First-principles data

P substituting for the Si atom at a dangling-bond site (three C back bonds) near the interface between SiO2 and the polar faces of 4H-SiC, in the 4H-SiC, 0.8 Å away from interface 1 with SiO2, Si face (0001); HSE06 (remark: one site in one model; shallow levels aren't counted); lowest-formation-energy charge state with the Fermi level at the valence band edge of 4H-SiC: 1 e; equilibrium charge state at EF = EC in 4H-SiC: 0.00 e